compound & symmetry & functional & result \\
\hline
Ti6Pb2O & P-3m1 & r2SCAN & ratio of absorption cross-section to particle volume for a small sphere suspended in water at wavelengths of 400 to 700 nm 15 μm²/μm³; ratio of absorption cross-section to particle volume for a small sphere suspended in water at wavelengths of 700 to 1350 nm 5.5 μm²/μm³ \\
RaGaAtO6 & P312 & r2SCAN & 2p-projected electron count per O site in the occupied bands 5.0; mean energy of the filled oxygen 2p states measured from the valence band edge -1.75 eV \\
Sn5As4Se & No. 12 & r2SCAN & average net Bader charge per Sn atom 0.77 e; average net Bader charge per As atom -0.75 e; average net Bader charge per Se atom -0.83 e \\
MgRhPd2B & No. 123 & r2SCAN & ħω_p 1.38 eV; rms band velocity at the Fermi level 5.10 ×10⁵ m/s; electrical resistivity times electron MFP 146 ×10⁻¹⁶ Ω m²; minimum plasma frequency 1.35 eV; highest plasma frequency ωp in any direction 1.42 eV; product of bulk resistivity and mean free path (ρ0λ) along the optimal axis 121 ×10⁻¹⁶ Ω m² \\
RaZnCm2S5 & I4/mcm & r2SCAN & total magnetic moment 0.00 μB per formula unit \\
Er3Os4Ge13 & Pm-3n & r2SCAN & formation energy -0.3 eV atom⁻¹ \\
YCu2Ge & No. 63 & r2SCAN & Re(ε) at 633 nm 5.9; ε2 at 633 nm 21 \\
C8H6BrN3O2 & No. 2 & r²SCAN+rVV10 shifted to the HSE06 gap & photon energy hν at the 1 per micron onset of direct absorption 3.98 eV; computed E_onset − Eg 0.22 eV; photon energy hν at the 10 per micron onset of direct absorption 4.15 eV; direct contribution to the absorption coefficient at 589 nm 0.00 per μm; ideal solar cell efficiency for a 0.5 μm thick absorber with direct absorption only 0.0 % \\